formula, space group, system, method, remark, result
free-standing (010) slab of polar orthorhombic (Pca21) HfO2 with 6 cation layers, -, "polarization along c, NH3 adsorbed on both sides, 1 per side per 26 Å² surface cell", r2SCAN+rVV10, not checked against measurements; sensitive to the arrangement of H; the k-mesh can miss a band edge, E_vac − E_VBM averaged over both surfaces 5.31 eV; χ (mean of both faces) 1.05 eV; computed bandgap (counting any surface states) 4.26 eV
IGZO (InGaZnO4), "P2/m, no. 10", "migration of the gold interstitial, with its cations ordered, path: the lowest for long-range travel along one line, charge +1", DFT-PBEsol, depends on the cell's size; a rival form or path lies close; not checked against measurements, migration volume (positive if pressure raises the barrier) -3.6 Å^3; strain derivative of the migration barrier for biaxial strain in the (001) plane (tensile positive) 139 meV/%; strain coefficient of the migration energy under uniaxial tension along [100] 101 meV/%
α-quartz SiO2(10-10) with 7.6 vicinal silanols per nm², -, "recoil ejection of OH from the surface, 1.31 nm² cell, 0 K, one simulation of a 7.778 eV kick along the outward normal to the whole OH unit, which is anchored by 1 O-Si bond and whose O sits 0.01 Å below the top atom", r2SCAN molecular dynamics, -, potential energy change at 5.97 fs 1.74 eV; potential energy change at 13.09 fs 3.77 eV; potential energy change at 21.87 fs 5.25 eV; potential energy change at 33.87 fs 6.02 eV; potential energy change at 48.87 fs 6.57 eV; potential energy change at 66.87 fs 6.81 eV
HBr on hydroxylated h-La2O3(0001) (10.0 OH/nm²), -, "undissociated, 0.83 molecules/nm²", RPBE-D3//r2SCAN+rVV10, "not checked against measurements; one of several forms of this termination; the surface is metastable, as it has a lower form; at best metastable, as a reacted form is lower in r2SCAN+rVV10", "electronic adsorption energy ΔE_ads, exothermic negative -0.25 eV"
"atomic H adsorbed on Si(111), with one Cl on each top Si atom", -, coverage 0.87 per nm², ωB97M-V//r2SCAN+rVV10, "not checked against measurements; at best metastable, as a reacted form is lower in r2SCAN+rVV10; a bond of the surface opens", "electronic adsorption energy ΔE_ads, exothermic negative -0.44 eV; adsorption energy relative to ½ H2 1.92 eV"
a-Si3N4 with F and NH after structural rearrangement, -, "one impact of a neutral 25 eV Ar atom, incident along the normal, aimed at a point 0.1 Å from the highest Si atom, on a line that passes 0.69 Å from F 0.6 Å above the top and 0.10 Å from Si 0.8 Å below the top, slab at 0 K, depths below the host's highest atom, negative above it", r2SCAN molecular dynamics, "one trajectory, not a mean; a learned potential made the glass", projectile kinetic energy at 64.7 fs 1.47 eV; projectile kinetic energy at 102.2 fs 2.70 eV; projectile kinetic energy at 118.7 fs 2.79 eV; projectile kinetic energy at 135.2 fs 2.84 eV; projectile kinetic energy at 167.8 fs 2.86 eV
AlH2(acac)/Ir(111) adsorption system, -, acac: acetylacetonate, r2SCAN+rVV10//rev-vdW-DF2, the same calculation in rev-vdW-DF2 missed its lab check on binding energies; a bond is so stretched that an adsorbate may be little more than its pieces, harmonic Gibbs free energy of adsorption at 10 Pa and 200 °C -3.06 eV; harmonic Gibbs free energy of adsorption at 10 Pa and 300 °C -2.78 eV; harmonic Gibbs free energy of adsorption at 10 Pa and 400 °C -2.51 eV
4H-silicon carbide, -, "(P_Si–H_i) defect complex, quasi-cubic (k) Si site, total magnetic moment 0 μB for q = +2 and 1 μB for q = +1, metastable configuration for q = +1", DFT-HSE06, one charge is never the lowest (negative U); it has rearranged away from the named sites; the pair isn't bound at some charges, (2+/+) double donor level above the valence band 2.25 eV; (2+/+) double donor level below the conduction band 0.89 eV